* cubic NbRu$_2$Li (Fm$\bar{3}$m): r2SCAN-L calculated VBM–CBM gap 0.00 eV
* triclinic C$_6$H$_{11}$NSe$_5$ (P1), external pressure of 4 GPa: HSE06+D3 calculated VBM–CBM gap 2.08 eV
* trigonal CsK$_5$P$_2$ (P3m1): HSE06 calculated VBM–CBM gap 0.72 eV
* tetragonal YRu$_4$Si$_6$ (I$\bar{4}$2m), under uniaxial strain of -4.5% in the [110] direction: rSCAN calculated VBM–CBM gap 0.00 eV
* cubic SnS$_2$ (Fd$\bar{3}$m), external pressure of 2 GPa: MN15-L calculated VBM–CBM gap 1.89 eV [experiment: SnS2 (berndtite, P-3m1) at ambient pressure: band gap = 2.1 eV]
* triclinic C$_4$N$_5$S$_3$ (P$\bar{1}$), +2% (100) biaxial strain: sX-LDA calculated VBM–CBM gap 0.00 eV
* triclinic CoTeCl (P$\bar{1}$), fixed CoSeCl cell: LDA calculated VBM–CBM gap 0.19 eV
* rhombohedral B$_5$AlN$_4$P$_2$ (R3): GFN1-xTB (tight binding) calculated VBM–CBM gap 1.52 eV
* cubic Ca$_3$GeO$_5$ (P$\bar{4}$3m), -0.5% (001) biaxial strain: HSE06 calculated VBM–CBM gap 4.06 eV
* monoclinic Li$_2$AgAsSeS$_3$ (Cm), -1.2% (100) biaxial strain: PBEsol calculated VBM–CBM gap 1.11 eV
* Al4PAsSb2 (Cm), +1.5% uniaxial strain along [001]: HSE06 calculated VBM–CBM gap 1.49 eV
* orthorhombic RuWO$_5$ (Amm2), (100) in-plane biaxial strain of +1.5%, no out-of-plane cell relaxation: PBEsol calculated VBM–CBM gap 0.00 eV